We ran DFT-r2SCAN on tetragonal Sc5Se4 (I4/m, no. 87) and found that its mean Bader basin volume (Sc) is 13.5 Å³ and its mean Bader basin volume (Se) is 34.7 Å³. We ran r2SCAN + SOC on trigonal Ba3PoSe2 (P-3m1, no. 164) and found that its valence spin splitting is 0.00 meV, its valence spin splitting coefficient α is 0.00 eV Å, its conduction spin splitting is 0.00 meV and its conduction spin splitting coefficient α is 0.00 eV Å. We ran DFT-r2SCAN on monoclinic Cu2Au12Zn5 (C2/m, no. 12) and found that its volume is 16.6 Å³/atom. We ran DFT-r2SCAN on monoclinic La2Pd2Cu (C2/m, no. 12) and found that its interband ε2 (3 eV) is 12 and its interband ε2 (5 eV) is 6.7. We ran DFT-r2SCAN on triclinic NaAsTeO5 (P-1, no. 2) and found that its electrons per atom (filled shells, Te 5p) is 1.8, its band centre from the valence band top (filled shells, Te 5p) is -4.53 eV, its electrons per atom (filled shells, O 2p) is 5.0 and its band centre from the valence band top (filled shells, O 2p) is -2.72 eV. We ran r2SCAN shifted to the HSE06 gap on monoclinic HfAs8O18 (C2/c, no. 15) and found that its onset of direct absorption at 1 per μm is 5.38 eV, its computed onset above band gap is 0.23 eV, its onset of direct absorption at 10 per μm is 5.69 eV, its direct absorption at 589 nm is 0.00 per μm and its efficiency of an ideal solar cell 0.5 μm thick by direct absorption is 0.0 %. When LaCu3Au2 (P6/mmm) is calculated with DFT-r2SCAN, the volume is 17.9 Å³/atom. When orthorhombic Ca2Ru2Ga (Immm, no. 71) is calculated with DFT-r2SCAN, the wavelength (dip in reflectance) is 410 nm and the reflectance (dip in reflectance) is 46 %. When NaNS2O4F2 (P21/c) is calculated with DFT-HSE06, the computed band gap is 7.64 eV. When trigonal Cs3SrPb2Cl9 (P-3m1, no. 164) is calculated with r2SCAN shifted to the HSE06 gap + SOC, the onset of direct absorption at 1 per μm is 3.20 eV, the computed onset above band gap is 0.03 eV, the onset of direct absorption at 10 per μm is 4.00 eV, the direct absorption at 589 nm is 0.00 per μm and the efficiency of an ideal solar cell 0.5 μm thick by direct absorption is 2.7 %. We ran r2SCAN+rVV10 on triclinic UC10O2N2H10Cl4 (P-1, no. 2) and found that its nearest neighbours (N–H) is 1.02 Å, its nearest neighbours (H–C) is 1.08 Å, its nearest neighbours (C–C) is 1.38 Å, its nearest neighbours (U–O) is 1.78 Å and its nearest neighbours (H–Cl) is 2.45 Å. When tetragonal InGa9Sn2 (P4/mmm, no. 123) is calculated with DFT-r2SCAN, the electrons per atom (filled shells, In 5s) is 1.1, the band centre from the Fermi level (filled shells, In 5s) is -5.11 eV, the electrons per atom (filled shells, In 5p) is 1.8, the band centre from the Fermi level (filled shells, In 5p) is -4.73 eV, the electrons per atom (filled shells, Ga 4s) is 1.3 and the band centre from the Fermi level (filled shells, Ga 4s) is -5.38 eV.